When La₂InO₂ [I4/mmm, No. 139] is calculated with DFT (r2SCAN), the Δa/a0 in percent at a ΔV/V0 of 1% is 0.26 and the axial strain εc (%) at a volume strain of 1% is 0.49.
We ran DFT (r2SCAN) on Zn₃CrN₄ [Pmn2₁, No. 31] and found that its vibrational Helmholtz energy A_vib at 50 K is 72 meV atom⁻¹, its vibrational Helmholtz energy A_vib at 100 K is 70 meV atom⁻¹, its vibrational Helmholtz energy A_vib at 200 K is 61 meV atom⁻¹, its vibrational Helmholtz energy A_vib at 298 K is 45 meV atom⁻¹, its vibrational Helmholtz energy A_vib at 600 K is -38 meV atom⁻¹ and its vibrational Helmholtz energy A_vib at 1000 K is -204 meV atom⁻¹.
We ran DFT (r2SCAN) on In₆IrO₁₂ [R-3, No. 148] (remark: without LO-TO splitting) and found that its top zone-centre optical mode is 730 1/cm.
When CsMoO₂(NO₃)₃ [C2, No. 5] is calculated with DFT (r2SCAN), the elastic stiffness constant C11 is 19.7 GPa, the elastic stiffness constant C12 is 6.8 GPa, the elastic stiffness constant C13 is 5.8 GPa, the elastic stiffness constant C22 is 16.0 GPa, the elastic stiffness constant C23 is 10.7 GPa and the elastic stiffness constant C33 is 23.9 GPa.
We ran r²SCAN+rVV10 on Ga₂I₃ [P2₁/c, No. 14] (remark: without LO-TO splitting) and found that its top zone-centre optical mode is 291 1/cm.
We ran DFT (r2SCAN) on BaSr₂In₆O₁₂ [P-6, No. 174] and found that its specific heat at constant volume at 298 K is 0.364 J/(g K).
We ran r²SCAN and HSE06 on Sc3CrS6 [R-3] and found that its highest polar LO phonon frequency is 409 1/cm.
We ran DFT (r2SCAN) on MnAlCr2Se6 [R3] (at 300 K) (remark: metallic, and in good metals electrons carry most of the heat; the lattice part leaves out scattering by electrons, so may be too high) and found that its lattice thermal conductivity along the a axis within a single 100 nm grain is 2.9 W/mK, its κL along b in a single 100 nm grain is 2.9 W/mK and its lattice thermal conductivity along the c axis within a single 100 nm grain is 3.6 W/mK.